Computed values

compound	case	functional	remark	Al-F distance at the transition state (a bond that the reaction forms) [Å]	F-H distance at the transition state (a bond that the reaction forms) [Å]	N-H distance at the transition state (a bond that the reaction forms) [Å]	F-H bond length at the saddle point, shorter of two broken bonds [Å]	F-H distance at the TS (longer of the two bonds cleaved) [Å]	lower limit on the imaginary-mode frequency ν$_{i}$ at the saddle point [cm-1]
AlN(10-10) with each surface Al terminated by one F and each surface N by one H	etch step *Al + *NH + HF(g) + HF(g) → *Al-F + *NH-H + HF(g) (HF splitting its H-F bond over Al and NH, with a second HF as the proton's relay), 0.93 nm² supercell	r²SCAN+rVV10	the saddle covers only a later part of the step	1.80	1.11	1.29	1.18	1.19	864